Simulation summary

monoclinic HfO2 (space group P21/c), N on O's site next to Nb on Hf's site, charge -1, spin 1/2, on the O site with 4 Hf at a mean 2.20 Å, about C1 symmetry by DD-PBE0 on HSE06 geometries -> total spin population on the Hf atoms 0.05 electrons, total spin population on the N atoms 0.02 electrons, total spin population on the Nb atoms 0.75 electrons, total spin population on the O atoms 0.18 electrons